First-principles data

r²SCAN+rVV10 with HSE06 band edges gives BiOCl monolayer in contact with Ag(100) (remark: this method failed a lab check: a barrier's change between two contacts, against spectra) a hole barrier of 3.892 eV.
r²SCAN+rVV10 predicts that the Al$_{3}$Sc(111)–orthorhombic perovskite-structured YAlO$_{3}$(100) interface (remark: this method failed a lab check: a work of adhesion's change between two substrates) has a work of separation of 1.39 J/m², a work of adhesion (at most twice the metal's surface energy) of 1.39 J/m² and a contact angle of 94 degrees.
r²SCAN+rVV10 predicts that Bi$_{2}$Se$_{3}$ monolayer in contact with Ir(111) has a unrelaxed work of separation of 1.181 J/m², a spacing of 2.363 Å, a work function of the contact of 5.632 eV and a change of vacuum level on adding the sheet of -0.767 eV.
r²SCAN+rVV10 gives the NiAs-type RhTe(10$\bar{1}$0)/α-Pt$_{2}$Si(112) interface a work of separation of 1.79 J/m², a shortest distance across of 2.39 Å and a contact potential of -0.51 eV.
HSE06 + SOC predicts that In0.3125Al0.0625Ga0.625As/Al0.5625Ga0.4375As0.375P0.625 on GaAs(001) has an electron barrier from the first layer into the second of 0.269 eV, a hole barrier from the first layer into the second of 0.579 eV, a calculated first layer's gap of 1.000 eV and a calculated second layer's gap of 1.848 eV.
r²SCAN with HSE06 band edges gives GaN(000$\bar{1}$) contacted by BeAu (remark: this method failed its lab check) an electron barrier of 1.36 eV and a hole barrier of 1.79 eV.
r²SCAN+rVV10 gives Co(0001) on WSi2(001) (molybdenum disilicide structure) (remark: this method failed its lab check) a work of separation of 4.09 J/m², a work of adhesion (at most twice the metal's surface energy) of 4.09 J/m² and a contact angle of 53 degrees.
r²SCAN+rVV10 predicts that Fd-3m Ge(110) on Pbam Bi2Al4O9(100) has a work of separation of 1.13 J/m², a shortest distance across of 1.84 Å and an interface dipole of 1.76 eV.
DFT-r2SCAN gives Mo in place of Ni at the interface of NiGe(001) on Ge(001) (1.03×10¹⁴ per cm²) (remark: the contact is strongly strained; an idealized interface; this method failed its lab check) a segregation energy (from the interior of NiGe) of -0.62 eV.
DFT-r2SCAN gives crystalline Ni$_{3}$Ti deposited on a-HfO$_{2}$, with 2 interfacial O atoms per nm² (remark: a learned potential made the glass) a work function of the parted electrode of 4.563 eV and a unrelaxed work of separation of 3.605 J/m².
DFT-r2SCAN gives ZnTe(110) contacted by PtSn$_{4}$ an interface energy of 0.57 J/m².
r²SCAN+rVV10 predicts that the trigonal NiTe$_{2}$(0001)/InSe(0001) (P$\bar{6}$m2) interface (remark: this method failed a lab check: work of separation) has a work of separation of 0.32 J/m².
DFT-r2SCAN gives Ni$_{3}$Re deposited on a-Al$_{2}$O$_{3}$ (remark: a learned potential made the glass) a work function of the parted electrode of 4.435 eV and a unrelaxed work of separation of 1.530 J/m².
DFT-HSE06 gives tetragonal InGaAs$_{2}$(001) [zincblende (100)]/cubic CdS(100), fit 2 (remark: not checked against measurements) a valence offset (film less substrate) of 1.20 eV and a conduction offset (film less substrate) of -0.32 eV.
r²SCAN+rVV10 gives the Pb(111)–MnP-structured PtSi(111) interface a work of separation of 1.48 J/m², a work of adhesion (at most twice the metal's surface energy) of 0.93 J/m², a contact angle of 0 degrees and a spacing of 1.94 Å.
r²SCAN with HSE06 band edges predicts that In3Zn on amorphous Al2O3 (remark: a learned potential made the glass; doubtful) has a hole barrier of 4.396 eV.